{"formula": "bare W(110)", "case": "reaction [C4H9S]* + HfCp2Cl2 → Cl* + [C4H9S]Hf(C5H5)2Cl (HfCp2Cl2 = dichlorobis(cyclopentadienyl)hafnium) at a full inhibitor layer of butanethiol (bound by BuSH → C4H9S* + ½ H2; 6.1 per nm²), less one molecule per cell,, 1.48 nm² cell, gas at 10 Pa", "xc": "transition-state theory on optB88-vdW//r²SCAN+rVV10", "remark": "not checked against measurements; from a constrained structure, not a true saddle; the reference layer relaxed to a lower form; with estimated vibrations", "log10 of the rate constant from the adsorbed state in s⁻¹ at 250 °C": -37.2}